RbKSn2 (C2/c) | DFT (r2SCAN) | volume 42.0 Å³ per atom
B2FLi2NaO4 (Ibam) | DFT (r2SCAN) | volume 10.0 Å³ per atom
Cs2F6Pb (P-3m1) | DFT-PBE | volume 21.6 Å³ per atom
BaCu2S4Si (I222) | r²SCAN+rVV10 | volume 21.7 Å³ per atom
hexagonal Cl3CsMg (P63/mmc) | DFT (r2SCAN) | volume 28.6 Å³ per atom
CaCu4Ge2 (I4/mcm) | DFT (r2SCAN) | volume 15.4 Å³ per atom
Au2F15Sc3 (P-1) | r²SCAN+rVV10 | volume 17.8 Å³ per atom
Sc3BeC (Pm-3m) | DFT (r2SCAN) | volume 17.8 Å³ per atom